Computed values

When TaWMo2Se8 in P3m1 (biaxially strained by +2% in the (0001) plane) is calculated with PBE+D3(BJ), the a-axis lattice constant is 3.383 Å, the lattice constant c is 25.21 Å, the volumetric mass density is 7.897 g/cm^3, the average distance from each atom to its closest neighbor is 2.561 Å, the minimum distance from Mo to its nearest neighbors is 2.549 Å and the longest Mo–neighbour distance in the first coordination sphere is 2.550 Å.